DFT results

According to PBEsol, a two-dimensional (2D) nanosheet of ordered AlSe<sub>0.5</sub>S<sub>0.5</sub> (on the lattice of Ga2SeS) (remark: without LO-TO splitting) has a top optical phonon of 469 cm⁻¹.

At the PBEsol level, Si8C3Ge5 (Pm) shows an energy of formation of 0.47 eV per atom.